the (0 0 1) IrYO4 surface (space group P2_1/c, No. 14) (O-terminated, with Y beneath) was studied in DFT (r2SCAN), where its outward relaxation of surface O atoms relative to the slab center equals -0.07 Å.